DFT results

Within r2SCAN, a selenium atom occupying an antimony lattice site (SeSb) in SrHfSb₂ (R3̄m, rhombohedral) (1 in 14) is found to have a density of states within about 0.4 eV of the Fermi energy of 0.225 states/eV per atom.
A neutral selenium monovacancy (VSe) (site 5 of 6) in HfTaSe₃Te (Pm, monoclinic) (24-atom cell) was studied in PBE, where its density of states within about 0.4 eV of the Fermi energy equals 0.412 states/eV per atom.
Within LDA, a neutral carbon monovacancy (VC) (site 2 of 4) in TaSi₃C₄ (P3m1, trigonal) (32-atom cell) is found to have a density of states within about 0.4 eV of the Fermi energy of 0.304 states/eV per atom.
Within r²SCAN+rVV10, a tin atom occupying an aluminum lattice site (SnAl) (next to 6 Al and 6 Nb) in TiNbAlC (P6̄m2, hexagonal) (1 in 8) is found to have a density of states within about 0.4 eV of the Fermi energy of 0.357 states/eV per atom.